DFT results

At the BEEF-vdW level, Pd2CuGe (Fm-3m) shows an atomic volume of 14.7 A^3/atom.
At the HSE06+D3(BJ) level, C3H9In (P4_2/n) (at 3 GPa) shows a calculated bandgap of 5.22 eV.
At the MS2 level, Na2TlPTe4 (I-42m) shows an atomic volume of 33.9 A^3/atom.
According to DFT (PBEsol), Ti4PtGa intermetallic (I422) has an atomic volume of 16.2 A^3/atom.
At the HSE12s level, MgPbMn2Te4 (R3m) (remark: not the ground state) shows a magnetic moment of 1.25 μB per atom.
At the r2SCAN meta-GGA level, the barium zirconium titanium oxide Ba3ZrTi2O9 (Pmm2) (+2% biaxial strain in the (010) plane) shows a CBM effective mass of 0.86 m_e.
According to GAM, Co8Ga (I4/mmm) has a ΔEf of -0.08 eV atom⁻¹.
According to mBEEF, carbon dioxide (P4_2/mnm) (at 1 GPa) has a CBM effective mass of 0.72 m_e.
At the r2SCAN meta-GGA level, MnPt9Au2 intermetallic (P4/mmm) (+0.75% biaxial strain in the (100) plane) shows a DOS within ~0.4 eV of EF of 0.816 states/eV per atom, a spin polarisation in the vicinity of the Fermi level of 2.24 % and a maximum local spin moment of 4.128 Bohr magnetons.
According to optB86b-vdW, CoPtNi2Si4 (I4mm) (I4mm order with 20% unlike pairs) (remark: doubtful: it includes the strain energy of another functional's geometry) has a configurational energy relative to the ordered I4mm structure containing 100% unlike pairs of 2.799 meV per atom.
According to TM, MgCuZn2O4 (I-42m) (on the lattice of MgCdZn2O4) has a DOS within ~0.2 eV of EF of 0.584 states/eV per atom, a spin polarisation in the vicinity of the Fermi level of -99.06 % and a maximum local spin moment of 0.591 Bohr magnetons.
At the r2SCAN meta-GGA level, Pd9AgBi2 (P4/mmm) (at 8 GPa) shows a ΔV/V0 of -4.657 %.
According to r2SCAN meta-GGA, rock salt yttrium nitride (-0.8% biaxial strain in the (110) plane) has a strain energy per atom of 2.446 meV per atom and an average in-plane normal stress (+ tensile, − compressive) of -3.162 GPa.
According to EV93, Co4Cu5Ni intermetallic (P2/m) (-0.8% uniaxial strain along [100]) has a DOS within ~0.2 eV of EF of 0.941 states/eV per atom, a spin polarisation in the vicinity of the Fermi level of -64.19 % and a maximum local spin moment of 1.767 Bohr magnetons.
According to HSE06 hybrid DFT, Ti3Ir intermetallic (Fm-3m) (remark: not the ground state; without LO-TO splitting) has an ω_max(Γ) of 258 cm^-1.
According to MS-B86bl, MnCoZn6 intermetallic (Fm-3m) has a DOS within ~0.2 eV of EF of 0.403 states/eV per atom, a spin polarisation in the vicinity of the Fermi level of -8.20 % and a maximum local spin moment of 2.607 Bohr magnetons.